We ran PET-MAD-S 1.6 (machine-learned potential) on trigonal CVMo (space group P$\bar{3}$m1, trigonal) (2/2 superlattice) and found that its atomic volume is 11.6 A^3/atom. We ran BLYP on InBiTe2 (space group R-3m) and found that its atomic volume is 38.9 A^3/atom. We ran SevenNet-0 (machine-learned potential) on orthorhombic CoNiCuAl$_3$ (space group Pmmm, orthorhombic) (1/1 superlattice) and found that its atomic volume is 12.3 A^3/atom. When triclinic Ag$_2$SnAsSe$_2$S$_2$ (space group P1, triclinic) (2/2 superlattice) is calculated with GGA-PBEsol, the atomic volume is 20.6 A^3/atom.